Compound, Case, Theory, Remark, Result
the reaction Ru(PhEt)* → Ru* + PhEt* on Ru(10-15), PhEt: ethylbenzene, optB88-vdW//rev-vdW-DF2, "the same calculation in rev-vdW-DF2 missed its lab check; the barrier may be too low, as DFT didn't follow the whole path", transition-state energy relative to the adsorbed reactant 0.91 eV
the reaction Rh(acac)(CO)2* → Rh(acac)(CO)* + CO* on Rh(111) precovered with 10.2 O per nm², "1.57 nm² cell, acac: acetylacetonate", optB88-vdW//rev-vdW-DF2, the same calculation in rev-vdW-DF2 missed its lab check on clean surfaces' barriers; DFT didn't follow the whole path, transition-state energy relative to the adsorbed reactant 0.43 eV
the reaction Ti(NH)Cl* → TiCl* + NH* on N/Ti-terminated TiN(100), -, rev-vdW-DF2, this method missed its lab check; the saddle has no imaginary mode on a rigid slab, transition-state energy relative to the adsorbed reactant 2.67 eV
decomposition of adsorbed IrCl to Ir and Cl adatoms on Ir(111) precovered with 5.8 × 10¹⁴ I atoms/cm², 1.03 nm² cell, rev-vdW-DF2, this method missed its lab check on clean surfaces' barriers, transition-state energy relative to the adsorbed reactant 0.47 eV; activation energy of the reverse reaction from the separately adsorbed products 0.77 eV; difference in gas-referenced transition-state energy between the covered and clean surfaces (covered − clean) -0.35 eV
the reaction NH2N* → NHN* + H* on Mo(110), -, rev-vdW-DF2, this method missed its lab check, transition-state energy relative to the adsorbed reactant 1.08 eV
"loss of one I atom from adsorbed AlH3I to the Cu(111) surface, leaving AlH3* and I*", -, optB88-vdW//rev-vdW-DF2, the same calculation in rev-vdW-DF2 missed its lab check; a bond is so stretched that an adsorbate may be little more than its pieces, transition-state energy relative to the adsorbed reactant 0.11 eV
COH* → OH* + C* reaction on aluminum-terminated θ-CuAl2(001), -, rev-vdW-DF2, this method missed its lab check, transition-state energy relative to the adsorbed reactant 0.38 eV
"cyclopentadienyl dissociation to cyclo[CCHCHCHCH] + H on CoSi(100) (Co/Si-terminated, all species adsorbed)", -, optB88-vdW//rev-vdW-DF2, "the same calculation in rev-vdW-DF2 missed its lab check; the barrier may be too low, as DFT didn't follow the whole path", transition-state energy relative to the adsorbed reactant 1.32 eV
cyclo[CH(SiI3)CHCHCHCH]* → cyclo[CH(SiI2)CHCHCHCH]* + I* on Si-terminated tetragonal MoSi2(112), -, optB88-vdW//rev-vdW-DF2, "the same calculation in rev-vdW-DF2 missed its lab check; the barrier may be too low, as DFT didn't follow the whole path", transition-state energy relative to the adsorbed reactant 0.40 eV; ETS − E(gas-phase reactant) -1.83 eV
"cleavage of adsorbed SiHN(C(CH3)(NCH3))(CH3) into surface-bound N,N'-dimethylacetamidinate and SiH on the silicon-terminated (011) face of IrSi (axes chosen so that b < a < c)", "Me-amd: N,N'-dimethylacetamidinate", RPBE//rev-vdW-DF2, the saddle has no imaginary mode on a rigid slab, transition-state energy relative to the adsorbed reactant 0.82 eV
the reaction Co(Cp)* → Co* + (Cp)* on Si-terminated CoSi2(111) precovered with 16.1 Si per nm², 1.12 nm² cell, RPBE//rev-vdW-DF2, -, transition-state energy relative to the adsorbed reactant 1.79 eV; activation energy of the reverse reaction from the separately adsorbed products 0.55 eV; difference in gas-referenced transition-state energy between the covered and clean surfaces (covered − clean) 0.72 eV
"loss of one H atom from adsorbed AlH2 to the surface, forming AlH* and H*, on Al-terminated Al3Ta(110)", -, optB88-vdW//rev-vdW-DF2, the same calculation in rev-vdW-DF2 missed its lab check; the saddle has no imaginary mode on a rigid slab; the top lies below the separated reactants or products, transition-state energy relative to the adsorbed reactant 0.47 eV
the reaction CH3C(C)NH2* → CH2C(C)NH2* + H* on Co(0001), -, optB88-vdW//rev-vdW-DF2, the same calculation in rev-vdW-DF2 missed its lab check; the program warned about an electronic state, transition-state energy relative to the adsorbed reactant 1.13 eV
reaction Ru(CH3C(CH)C(CH2)CH3)* → Ru* + CH3C(CH)C(CH2)CH3* on Ru/Si-terminated CsCl-type RuSi(110), -, RPBE//rev-vdW-DF2, "a much lower path may exist; an earlier saddle may be higher; only an estimate, as no saddle converged", transition-state energy relative to the adsorbed reactant 1.85 eV
formation of MoOBr2* and O* from MoO2Br2* on the Mo/N-terminated β-Mo2N(001) slab, -, optB88-vdW//rev-vdW-DF2, the same calculation in rev-vdW-DF2 missed its lab check; it probably has a faster way to split; further bonds break past the saddle, transition-state energy relative to the adsorbed reactant 1.59 eV; ETS − E(gas-phase reactant) -3.94 eV
CH3CN* → CH3C* + N* on Al/Ni-terminated NiAl(110), -, RPBE//rev-vdW-DF2, -, transition-state energy relative to the adsorbed reactant 1.56 eV; ETS − E(gas-phase reactant) 1.43 eV
OH* → H* + O* on Al-terminated Al3Ti(110), -, optB88-vdW//rev-vdW-DF2, the same calculation in rev-vdW-DF2 missed its lab check, transition-state energy relative to the adsorbed reactant 0.56 eV
cleavage of adsorbed TaNBr into adsorbed TaBr and one N adatom on the N-terminated (10-11) face of epsilon-TaN, -, rev-vdW-DF2, this method missed its lab check; the saddle has no imaginary mode on a rigid slab, transition-state energy relative to the adsorbed reactant 1.39 eV
c-C5H5(a) → c-[CCHCHCHCH](a) + H(a) on W(110), -, r²SCAN+rVV10//rev-vdW-DF2, the same calculation in rev-vdW-DF2 missed its lab check, transition-state energy relative to the adsorbed reactant 0.95 eV
C6* ring-to-chain transformation on the Al-terminated (100) surface of RuAl, "chain-C6: a chain of bare carbon atoms, ring-C6: a ring of bare carbon atoms", optB88-vdW//rev-vdW-DF2, the same calculation in rev-vdW-DF2 missed its lab check, transition-state energy relative to the adsorbed reactant 0.23 eV